hafnium(IV) oxide [Pca21], complex of C incorporated on the O sublattice and Zr incorporated on the Hf sublattice, charge +1, spin 1/2, on the O site with 4 Hf at a mean 2.18 Å, about C1 symmetry, nucleus: O with 2 Hf at 2.03 to 2.08 Å and 1 Zr at 2.24 Å, 2.56 Å from the atom with the most spin | HSE06 hybrid DFT (remark: the electron may be partly the host's own) | isotropic ¹⁷O hyperfine coupling a: -20.1 MHz | axial ¹⁷O hyperfine coupling b (A∥ = a + 2b): -6.40 MHz | quadrupole coupling eQVzz/h of ¹⁷O: 1.90 MHz | field-gradient asymmetry η: 0.18 | net spin on the atom (in its Voronoi cell): 0.043 electrons | net s spin on the atom (in its PAW sphere): 0.002 electrons
near-interface C_O in an a-SiO2/a-InGaZnO4 stack, 6.7 Å deep in a-InGaZnO4, measured from interface 2 | TASK (remark: one site in one model; one charge is only metastable; includes a wider rearrangement of the stack; an unsure charge correction; its depth differs with its charge; the same calculation in HSE06 missed its lab check) | transition level above valence band of amorphous InGaZnO4 (+6/+5): 3.84 eV
a-Ga-Zn-O (cation ratio Ga:Zn = 5:1), O atom (bonded to 3 Ga at 1.81 to 1.88 Å) (the lower in coupling of 2 such), pristine structure from quench run 5 | LAK on r2SCAN geometries (remark: such values missed their lab check; a learned potential made the glass) | quadrupole coupling C_Q of ¹⁷O: 4.43 MHz
clean Pt(111), C atom (bonded to O and 2 C, and to Pt of the surface; C-O 1.34 Å, C-C 1.43 to 1.53 Å, C-surface Pt 2.24 Å) of intact adsorbed hexafluoroacetylacetone (enol), 0.94 nm⁻² coverage | r2SCAN+rVV10 | height above the adsorbate-free surface's top heavy atom: 2.4 Å
N on Si's site near the interface of SiO2 on Si0.75Ge0.25(001) strained to Si, 8.1 Å deep in Si0.75Ge0.25, measured from interface 1 | r2SCAN meta-GGA (remark: one site in one model; the same calculation in HSE06 missed its lab check) | transition level above valence band of Si0.75Ge0.25 (0/-1): 0.30 eV
gas-phase dissociative ionization e⁻ + Zr(OMe)3(OSiMe3) → Zr(OMe)2(OSiMe3) + OCH3⁺ (rearranged) + 2 e⁻ | PBE0-D3(BJ)//ωB97X-D3(BJ) (remark: not checked against measurements) | thermochemical threshold energy at 0 K: 12.06 eV
H_i near a-Al2O3 on β-Ga2O3(-201), 4.7 Å from interface 1 in a-Al2O3, bonded to 1 O for q = +1 and to 2 Al for q = -1 | HSE06 hybrid DFT (remark: one site in one model) | net spin moment (charge state -1): 0.00 μB | length of the H atom's shortest bond, to Al (charge state -1): 1.749 Å | intrinsic atomic orbital (IAO) charge of the H atom (charge state -1): -0.28 e
Mn at the Σ9 (114)[1-10] symmetric tilt grain boundary in fcc Rh, substituting for Rh, 3.26 solute atoms per nm² | r2SCAN meta-GGA | shortest Mn-Mn distance: 2.69 Å | shortest Mn-Rh distance: 2.75 Å | Bader charge of the Mn solute: 0.83 e | expansion normal to the boundary, relative to the clean one: 0.04 Å | magnetic moment of the Mn solute: 4.07 μB
amorphous In-Ga oxide (In:Ga = 2:1), O atom (bonded to 3 In and 1 Ga; 3.84 Å from the defect) at an O vacancy holding two H (charge +2; as one H on metal and a hydroxyl; the missing O was bonded to 4 In; nearest metals In at 2.1 Å, In at 2.2 Å, In at 2.5 Å, In at 2.6 Å and Ga at 3.6 Å) | r2SCAN meta-GGA (remark: not checked against measurements; a learned potential made the glass; without the cell's charged background, about 0.2 eV higher per unit of positive charge; with the core hole its sign may differ) | initial-state O 1s binding-energy shift (relative to its element's mean in the defect-free film): -0.07 eV | initial-state O 1s binding-energy shift (relative to the same atom without the defect): 0.02 eV
gaseous Ru(O2CH)3, name: tris(formato)ruthenium | binary-encounter-Bethe (BEB) theory on G0W0 levels//ωB97X-D3(BJ) (remark: not checked against measurements) | total electron-impact ionization cross section at 70 eV: 20.3 Å² | total electron-impact ionization cross section at 100 eV: 20.8 Å² | total electron-impact ionization cross section at 200 eV: 17.8 Å² | total electron-impact ionization cross section at 500 eV: 11.1 Å² | total electron-impact ionization cross section at 1000 eV: 6.92 Å²
first transition state in the aqueous cleavage of the Ge-Ge bond of Ge(GeH3)3-GeH3 (a cluster model of germanium) by water (helped by H3PO4), 3 further explicit waters, etchant at 1 mol/L, direct path with no adduct; at this point: Ge-O forms and Ge-Ge breaks | B3LYP-D4/C-PCM | Ge-Ge distance (bond to the leaving group): 3.479 Å | magnitude of the imaginary frequency: 103 cm-1 | Ge-O distance (forming bond): 1.992 Å | angle between the forming bond and the bond to the leaving group: 164 degrees
RhSi [Pnma], C trapped at a vacancy of Rh, C next to 4 Si and 1 Rh, host Si displaced off the lattice sites | r2SCAN meta-GGA (remark: rough, from a coarse k-mesh) | relaxation volume: -1.1 Å³
amorphous In-Ga-Zn oxide (In:Ga:Zn = 5:1:6), O atom (bonded to 2 In and 2 Zn; 3.27 Å from the defect) at an O vacancy holding two H (charge +2; as one H on metal and a hydroxyl; the missing O was bonded to 4 Zn; nearest metals Zn at 1.9 Å, Zn at 1.9 Å, Zn at 2.0 Å, Zn at 2.0 Å and Ga at 3.6 Å) | r2SCAN meta-GGA (remark: such values missed their lab check; a learned potential made the glass) | quadrupole coupling C_Q of ¹⁷O: 1.47 MHz | field-gradient asymmetry η: 0.22
Zn4SeS3 [P-43m], interstitial Fe, an ordered alloy | r2SCAN with HSE06 band edges (remark: a lower state may be missing; a further charge may be stable) | lowest stable charge: 0.00 e
O at a regular As–As bond near the interface of Al2O3 on In0.5Ga0.5As(001) with an As-terminated surface, 1.2 Å below the upper Al2O3/As-terminated In0.5Ga0.5As(001) interface (interface 1), in the In0.5Ga0.5As | r2SCAN meta-GGA (remark: one site in one model; one charge is only metastable; the same calculation in HSE06 missed its lab check) | transition level above valence band of In0.5Ga0.5As (+2/+1): -0.48 eV
low-cristobalite SiO2(101) covered with NH2 at an areal density of 4.9 nm⁻², O atom (bonded to N of the surface) of reacted O3 (split into H2NO (with NH2 from the slab, with no bond to the surface) and O2 (on Si)), 0.61 nm⁻² coverage | PBEsol ΔSCF on r2SCAN+rVV10 geometries (remark: not checked against measurements; one of several forms of this termination; the surface is metastable, as it has a lower form; other products may be lower; less sure, as electrons probably drifted into a level that the hole pulls down) | core-level O 1s binding-energy shift (relative to O bonded to O in gaseous O3): -4.06 eV
substitutional P on the Ru site in amorphous Ru37Ta37N26, mean value over the sites sampled | PBEsol on r2SCAN geometries (remark: not checked against measurements; a learned potential made the glass; only 1 site gave a value; sites were chosen for an easy hop of the host's atom) | binding energy to a neighbouring Ru vacancy (positive if they attract): 0.14 eV | activation energy of the vacancy hop relative to Ru's own (barrier difference less binding): -0.06 eV
an intermediate of the gas-phase ligand exchange Ru(EtCp)(dmpd) + AlCl3 → Ru(EtCp)Cl + Al(dmpd)Cl2, singlet, with both the old and the new bonds; dmpd: 2,4-dimethylpentadienyl | ωB97X-D3(BJ) | Al-C distance (bond that the reaction forms): 1.97 Å | Al-C Mayer bond order (bond that the reaction forms): 0.95
the transition state in the aqueous cleavage of the Ti-O bond of Ti(OH)3-OTi(OH)3 (a cluster model of TiO2) by water, 1 further explicit water, in pure water, hydrolysis; at this point: Ti-O breaks | ωB97M-V/SMD//B3LYP-D4 | Ti-O Wiberg bond order (bond to the leaving group): 0.05 | intrinsic atomic orbital charge on the central Ti: 1.53 e | intrinsic atomic orbital charge on the leaving O: -0.82 e
amorphous ZrF4, reaction Zr* + 4 F* + 2 pyridine(g) → Zr vacancy + ZrF4(py)2(g) (py = pyridine) at a top Zr atom (originally bonded to 6 F), 1.39 nm² cell | r2SCAN+rVV10 (remark: not checked against measurements; one site of one small amorphous model) | overall reaction energy per atom removed: 0.82 eV
bixbyite diindium trioxide, complex of Zr incorporated on the In sublattice and the O self-interstitial, charge 0, spin 1/2, on the In site with 6 O at a mean 2.19 Å, about C1 symmetry, nucleus: In with 6 O at 2.12 to 2.27 Å, 2.59 Å from the atom with the most spin | r2SCAN on HSE06 geometries (remark: this charge is never the stable one; the isotropic part lacks core polarization) | isotropic ¹¹⁵In hyperfine coupling a: -81.5 MHz | axial ¹¹⁵In hyperfine coupling b (A∥ = a + 2b): 2.42 MHz
cubic yttrium sesquioxide [Ia-3], complex of a H interstitial and the O self-interstitial, charge 0, spin 1/2, about C1 symmetry, nucleus: O with 1 O at 2.23 Å and 4 Y at 2.25 to 2.35 Å, 2.23 Å from the atom with the most spin | r2SCAN on HSE06 geometries (remark: this charge is never the stable one) | quadrupole coupling eQVzz/h of ¹⁷O: -4.94 MHz | net spin on the atom (in its Voronoi cell): 0.332 electrons
4H-carborundum, Ag incorporated on the Si sublattice, polytype 4H, site Si(h), charge state 0, 3 unpaired e⁻ | HSE06 (partly with r2SCAN force constants) + T-matrix (remark: not checked against measurements; leaves out scattering by the defect's spin or reorientation; from a small supercell, whose images affect the defect strongly) | lowest resonant phonon-scattering frequency (sharp or broad, from the scattering phase shifts): 3.8 THz
Sc,H-codoped polar orthorhombic ZrO2 (Pca2₁) with Sc on 3.12% of cation sites and H on 1.56% of anion sites, cell relaxed to zero stress, single Zr31ScO63H SQS, all units switched together through Pbcm, oxygen penetrating the cation planes | r2SCAN+rVV10 | volume per cation site (at the transition state): 33.03 Å³ | theoretical band gap (at the transition state): 4.53 eV
a free-standing (110) film of 10 cation layers cut from zinc blende (F-43m) ZnO, indexed on a 4.5 × 4.5 × 4.5 Å cell, 2×2 cell, with 6 H2O taken up on each face per 58 Å² cell | LDA on r2SCAN+rVV10 geometries (remark: not checked against measurements) | energy relative to the bulk wurtzite (P63mc) phase and free H2O at 0 K: -186.6 meV per cation | energy of the crystal that it was cut from relative to the bulk wurtzite (P63mc) phase: 13.2 meV per cation
INT3 of Si-O bond hydrolysis in the SiF3-OSi(OH)3 cluster model of SiO2 in water, 4 further explicit waters, in pure water, associative path; at this point: adduct | ωB97M-V/SMD//B3LYP-D4 | Si-O Wiberg bond order (bond to the leaving group): 0.39 | intrinsic atomic orbital charge on the central Si: 2.03 e | intrinsic atomic orbital charge on the leaving O: -0.88 e
gaseous TaO2Br, name: bromodioxotantalum | binary-encounter-Bethe (BEB) theory on G0W0 levels//ωB97X-D3(BJ) (remark: not checked against measurements) | peak total electron-impact ionization cross section: 11.7 Å² | electron energy at the peak of the ionization cross section: 78 eV
clean Mo(110), C atom (bonded to 2 H, O and C; one of 3 alike) of intact adsorbed (3-aminopropyl)triethoxysilane, 0.65 nm⁻² coverage | PBEsol ΔSCF on r2SCAN+rVV10 geometries (remark: its lab check passed, but had no case like this) | core-level C 1s binding energy (from the Fermi level, calibrated to one measured line): 286.52 eV
(V_O + H) near the interface of GaN(0001) with overlying Al2SiO5, N-face (000-1) GaN/a-Al2SiO5 interface 2, 1.1 Å into the Al2SiO5 | r2SCAN meta-GGA (remark: one site in one model; not checked against measurements) | binding energy (positive if bound) relative to interstitial H 2.8 Å into the amorphous Al2SiO5 (Fermi level at the CBM of GaN): 0.17 eV
clean, distorted cubic TaN(100) surface, Cl atom (bonded to B) of intact adsorbed BCl3, 0.65 nm⁻² coverage | RPBE ΔSCF on r2SCAN+rVV10 geometries (remark: not checked against measurements; the thin slab distorts; the surface is metastable, as it has a lower form; the slab is probably too thin, so it may be 0.4 eV off; a bond of the surface opens) | core-level Cl 2p3/2 binding-energy shift (relative to Cl bonded to B in gaseous BCl3, after adding the adsorbate-free surface's work function): -3.27 eV
H–Ge(100)(2×1) with one Ge–H bond per dimer atom, Ti atom (in C6H18N3Ti; bonded to 3 N, and to Ge of the surface) of the adsorbed product of the step Ge-H* + Ti(NMe2)4 → Ge-Ti(NMe2)3* + HNMe2, 0.78 nm⁻² coverage | r2SCAN on r2SCAN+rVV10 geometries (remark: the product may have lower forms; less sure, as electrons probably drifted into a level that the hole pulls down) | Bader charge of Ti (with the core hole, counting its charge): 1.54 e | adsorbate's gain of Bader electrons with the core hole (which overstates the charge transfer): 0.49
clean Co(0001), ordered monolayer of the alcohol C10H5F17O (R-OH → RO* + ½ H2, R = 1H,1H,2H,2H-perfluorodecyl), 2.72 × 10¹⁴ molecules/cm², 1 per cell | optB88-vdW on rev-vdW-DF2 geometries (remark: not checked against measurements; uncertain by about 0.2 μB) | change in the ferromagnetic slab's spin moment on coating: 0.0 μB per molecule